Calculated properties

r²SCAN+rVV10 predicts that tetragonal Cs4HfSe4 (space group I-42m) has a d_NN(Hf–Se) of 2.51 Å and a d_NN(Cs–Se) of 3.62 Å.
DFT-r2SCAN gives triclinic niobium (Nb) (space group P-1) a shortest Nb–Nb distance of 2.61 Å.
r²SCAN+U gives rhombohedral Cs3Np2Br9 (space group R-3c) a d_NN(Np–Br) of 2.82 Å and a d_NN(Cs–Br) of 3.91 Å.
DFT-r2SCAN predicts that CaNi4AsP2 (space group P4/mmm) has a d_NN(Ni–P) of 2.24 Å, a d_NN(Ni–As) of 2.37 Å and a d_NN(Ca–P) of 2.99 Å.